When the reaction of one Ti(C6H6)2, one SiCl4 and 2 H2, all in the gas phase, to give one solid TiSi plus 2 gaseous C6H6 and 4 gaseous HCl is calculated with r²SCAN+rVV10//rev-vdW-DF2 (remark: this method missed its lab check, putting depositions too far uphill), the reaction energy without zero-point or thermal corrections is 1.72 eV, the Gibbs free energy of reaction at 200 °C and 1 bar partial pressure of each gas is 0.30 eV, the Gibbs free energy of reaction at 300 °C and 1 bar partial pressure of each gas is 0.01 eV and the Gibbs free energy of reaction at 400 °C and 1 bar partial pressure of each gas is -0.29 eV. We ran rev-vdW-DF2 on the reaction Co(CH2CHCH2)(CO)3(g) + 2 SiH2I2(g) → CoSi2(s) + 3/2 C2H2(g) + 3 CO(g) + 3 H2(g) + 2 I2(g) (remark: this method missed its lab check, putting depositions too far uphill) and found that its reaction energy without zero-point or thermal corrections is 6.87 eV, its Gibbs free energy of reaction at 200 °C and 1 bar partial pressure of each gas is 2.36 eV, its Gibbs free energy of reaction at 300 °C and 1 bar partial pressure of each gas is 1.54 eV and its Gibbs free energy of reaction at 400 °C and 1 bar partial pressure of each gas is 0.73 eV.